InGaSb2 (P3m1), (11-20) surface, 9.1 Å film / HSEsol / calculated E$_{g}$^dir 1.502 eV [experiment: bulk Ga0.5In0.5Sb (alloy, F-43m): band gap = 0.43 eV]
monoclinic Cu$_{2}$Pt(010) (P2$_{1}$/m), 6.7 Å thick layer / r²SCAN / N(E) within ~0.2 eV of E$_{F}$ 0.458 states/eV per atom
CuSn, (10$\bar{1}$0) slab, ca. 11 Å thick, outermost tin exchanged for aluminum / r2SCAN+rVV10 / WF 4.35 eV
monoclinic C$_{3}$Cd$_{2}$MgN$_{6}$ (C2/m) / mBJ / calculated band gap 4.06 eV